Calculated properties

HfTiNiSi2 in Pmc2_1; PBEsol; volume per atom 14.5 Å3/atom
VFeCo4B8 in C2/m; PBEsol+DMFT; calculated Eg 0.00 eV
Au2Cu (10-10) in P-62m, thickness t = 19.5 Å; r2SCAN; average nearest-neighbor distance 2.668 Å; slab thickness d between the centres of the outermost atoms 17.66 Å; shortest interatomic distance d_min 2.615 Å
Hf2SnSe5Te in Cm, freestanding sheet, number of layers: 2; r2SCAN+D3(BJ) (remark: doubtful); E_vac − E_VBM 5.69 eV
MgCdSn2As4 in I-4, Zn-on-Cd substitution, site fraction 1/8; HSE06; substitution energy E_sub -0.18 eV
BeTlBr3 (001) in C2/m, thickness t = 10.8 Å; GAM; CBM depth below vacuum 2.78 eV
K2InBiCl6 in R3, Ba-on-K substitution (site 2 of 2), site fraction 1/8; BLYP; total magnetic moment per cell 1 μB; max. atomic spin moment ms 0.369 μB
tetragonal perovskite strontium hafnate, Re-on-Hf substitution, site fraction 1/8; PBEsol; total magnetic moment per cell 3 μB
K2HfTaO6 in Fm-3m, Y-on-K substitution, site fraction 1/8; PBEsol; substitution energy E_sub -7.13 eV
HfPd2In, thin (110)-oriented layer, ~10 Å thick, outermost In replaced by Al; HSE06; calculated Eg 0.00 eV
CsPbI2Br in Cmc2_1; HSE06 (remark: doubtful: it includes the strain energy of another functional's geometry); ΔH_mix relative to CsPbI3 (Cmcm) and CsPbBr3 (Cmcm) 12.74 meV/atom
La2CuSi2 (010) in C2/m, thickness t = 6.3 Å; r2SCAN; average nearest-neighbor distance 2.623 Å; slab thickness d between the centres of the outermost atoms 4.381 Å; shortest interatomic distance d_min 2.318 Å
Mo6GaSi in Pm-3, W-on-Mo substitution, site fraction 1/24; r2SCAN+SOC; substitution energy E_sub 0.37 eV
AlY in Pm-3m, (110) surface, 7.6 Å film; PBEsol; work function φ 3.72 eV
Ti2NbC in C2/m, (110) surface, 10.3 Å film; PBEsol; average DOS within approximately ±0.2 eV of the Fermi level 0.946 states/eV per atom
WPt2, thin (010)-oriented layer, ~8 Å thick, outermost Pt replaced by Ir; HSE06; calculated Eg 0.00 eV
IrAsTe (001) in P2_13, thickness t = 6.2 Å; HISS; E_vac − E_VBM 5.50 eV
Nb3W3PtAl in R3; N12-SX; calculated Eg 0.00 eV
Hf5Mn4Ga in P4/mmm; PBEsol; volume per atom 15.8 Å3/atom
Fe2CoPd8 in C2/m; MACE-MPA-0 (machine-learned potential); E_f -0.07 eV atom⁻¹
PdGaO2 (11-20) in R-3m, thickness t = 8.8 Å; r2SCAN; surface energy γ 1.42 J m⁻²
Co5Pd2Ni in R3m; PBEsol; lattice parameter along the a axis 2.559 Å; c 49.28 Å
PtMn in P4/mmm, Nb-on-Mn substitution, site fraction 1/16; PBEsol; average distance from the impurity site to the 12 nearest atoms 2.728 Å; atomic volume change ΔΩ/Ω0 0.811 %
Ni3Fe in P4/nmm; PBEsol; magnetic moment per atom 1.05 μB/atom; vs measured: Ni3Fe (Cu3Au type, Pm-3m): saturation moment per atom 1.2 μB (0 K, ordered state)